DFT results

Q: What does HSE06+D3(BJ) give for HfSSe (space group P3m1) (-1.6% biaxial strain in the (0001) plane)?
A: The calculated direct band gap is 1.671 eV, the ΔE vs. the undeformed cell is 6.534 meV per atom and the mean in-plane stress (negative in compression) is -2.928 GPa.